harmonic transition-state theory on RPBE//rev-vdW-DF2 predicts that the reaction of adsorbed NH3 with adsorbed Cl to give adsorbed NH2 and adsorbed HCl on Rh(211) pre-covered with 5.6 Cl atoms per nm² (surface cell area 1.07 nm²) (remark: the layer rearranges into a higher form than its reference, and a lower one may exist) has a log10(k_f/s⁻¹) at 200 °C, per site at unit coverages of -2.1, a log10(k_f/s⁻¹) at 300 °C, per site at unit coverages of 0.4, a log10(k_f/s⁻¹) at 400 °C, per site at unit coverages of 2.3 and a lg(k_rev/s⁻¹) at 300 °C, site-normalised, unit coverages of 9.7.
harmonic transition-state theory on r²SCAN+rVV10//rev-vdW-DF2 predicts that OH* + * → H* + O* on Ir(100), with * a surface site (remark: the same calculation in rev-vdW-DF2 missed its lab check on barriers) has a log10(k_1/s⁻¹), forward step, T = 200 °C of 5.1, a log10(k_1/s⁻¹), forward step, T = 300 °C of 6.5, a log10(k_1/s⁻¹), forward step, T = 400 °C of 7.5 and a lg(k_rev/s⁻¹) at 300 °C, site-normalised, unit coverages of 5.5.
harmonic transition-state theory on optB88-vdW//rev-vdW-DF2 gives AlH3(N(CH3)3)* dissociation to AlH3* and N(CH3)3* on a molybdenum (110) surface precovered with 14.3 Al nm⁻² (surface cell area 1.12 nm²) (remark: the same calculation in rev-vdW-DF2 missed its lab check on clean surfaces' barriers; may be too fast, as any rise to the separated fragments isn't counted) a log10(k_1/s⁻¹), forward step, T = 200 °C of 7.7, a log10(k_1/s⁻¹), forward step, T = 300 °C of 8.8, a log10(k_1/s⁻¹), forward step, T = 400 °C of 9.6 and a log10 of the reactive sticking coefficient at 300 °C of 0.0.